First-principles data

Imm2 Cu2SnTe3(010) on P4/mmm Ba2Nb5O9(001) by r²SCAN+rVV10 → W<sub>sep</sub> 0.820 J/m2, minimum interfacial distance 3.04 Å, work function of Cu<sub>2</sub>SnTe<sub>3</sub> minus that of Ba<sub>2</sub>Nb<sub>5</sub>O<sub>9</sub> 2.38 eV
PbTiO<sub>3</sub> (100) (Pm-3m) deposited on MgF<sub>2</sub> (110) (P4<sub>2</sub>/mnm) by r²SCAN+rVV10 with HSE06 band edges → valence band offset of PbTiO<sub>3</sub> with respect to MgF<sub>2</sub> 4.16 eV, conduction band offset of PbTiO<sub>3</sub> with respect to MgF<sub>2</sub> -2.76 eV